First-principles data

crystal  space group  case  method  remark  result  lab value
CrGaF5  Immm  +4.5% biaxial strain in the (010) plane  DFT (PBEsol)  doubtful  strain energy per atom 39.42 meV/atom  -
ordered In0.75Ga0.25P  Cm, monoclinic  -  DFT (PBEsol)  -  volume 24 Å3/atom  -
titanium(IV) oxide  Fm-3m, cubic  lattice parameters set to ZrO2 values  SCAN  -  conduction-band effective mass 1.06 m_0  unstrained TiO2 (anatase, I41/amd): electron mass 1 m_e (approximate)
B2PAs  Pm, monoclinic  -  DFT (LDA)  -  calculated minimum vertical band gap 1.206 eV  -
lutetium stannate  C2/m, monoclinic  -  DFT (PBEsol)  -  density ρ 6.838 g cm⁻³; mean nearest-neighbour distance 1.995 Å; unit-cell edge length a 6.738 Å; b-axis lattice constant 9.488 Å; unit cell dimension c 5.419 Å; conventional unit-cell parameter β 101.4 deg  -
PbSiCSn  P3m1  -  PET-MAD-S 1.6 (machine-learned potential)  -  polycrystalline shear modulus in the Voigt-Reuss-Hill approximation 18.51 GPa; Hill Young's modulus EH 50.05 GPa; elastic stiffness c11 83.71 GPa; elastic stiffness c12 26.51 GPa; elastic stiffness c13 53.00 GPa; elastic stiffness c33 88.74 GPa  -
rock-salt VO  Fm-3m  on the lattice of VN  DFT (LDA)  -  density of states within about 0.2 eV of the Fermi energy 1.039 states/eV per atom; avg. Fermi velocity vF 4.895 10⁵ m/s; highest spin moment of any atom 0.000 μ_B  -
AlLuSc2O6  R3, rhombohedral  -  PW91  doubtful: it includes the strain energy of another functional's geometry  formation energy -3.6 eV atom⁻¹  -